{"compound": "a-InGaZnO₄ at a low density of 5.24 g/cm³", "system": "O atom (bonded to 1 In, 1 Ga and 1 Zn; 3.08 Å from the defect) at an O vacancy holding one H (charge +1; as H on metal; the missing O was bonded to 2 Ga and 1 Zn; nearest metals Ga at 1.8 Å, Ga at 1.9 Å, Zn at 2.6 Å, Zn at 3.0 Å and Zn at 3.2 Å)", "method": "r2SCAN meta-GGA", "remark": "such values missed their lab check; a learned potential made the glass", "¹⁷O quadrupole coupling C_Q (eQV_zz/h) [MHz]": 5.35, "electric field gradient asymmetry parameter": 0.68}